First-principles data

r2SCAN+rVV10 run on (103) chalcopyrite ZnGeSb2 surface [I-42d] (remark: may be polar) finished: γ_surf = 0.78 J m⁻²
r2SCAN+U run on monoclinic V2SiO6 [C2] finished: maximum local moment m_max = 1.47 μB, saturation magnetic polarisation Js = 0.00 T, ferromagnetic stabilization energy relative to the lowest competing magnetic order = -1 meV per magnetic atom
PBEsol+DMFT at 600 K with a fixed double counting run on orthorhombic NiFeTb2Si2 [Pmn2_1], double counting: fixed, kelvin: 600 (remark: 4f levels left out) finished: spectral weight on magnetic ions normalised to the total at the poorer edge of the DMFT energy gap, assigned 0 if there is no gap or a broad band sets it = 0.00 %
DFT-PBEsol run on trigonal Sn2SrSb2As4 [P-3m1] finished: ΔHf = -0.31 eV atom⁻¹
DFT-r2SCAN run on orthorhombic ZrCr2GeSe6 [Fdd2] finished: ΔHf = -0.89 eV atom⁻¹
DFT-r2SCAN run on (100) tetragonal niobium oxide phosphate surface [P4_12_12] finished: γ_surf = 0.89 J m⁻²
DFT-r2SCAN run on (111) cubic dicesium oxide surface [Fm-3m] finished: ionization potential = 1.49 eV
DFT-r2SCAN run on (11-20) rhombohedral TcVO3 surface [R3c] finished: workfunction = 4.37 eV